Crystal & Space group & Case & Method & Surface energy [J/m²] \\
\hline
ScInN$_{2}$(110) slab & P4/mmm & 11.4 Å thick film & PET-MAD-S 1.6 (machine-learned potential) & 1.12 \\
PtPdSi$_{2}$(010) slab & Pmc2$_{1}$ & 18.2 Å thick film & GGA-PBE & 1.88 \\
Hf$_2$SrBaO$_6$ & No. 121 & (1 0 0) face, 8.7 Å film & SevenNet-0 (machine-learned potential) & 1.18 \\
PbSi$_{2}$Ge$_{3}$(11-20) slab & P3m1 & 8.3 Å thick film & GGA-PBE & 0.71 \\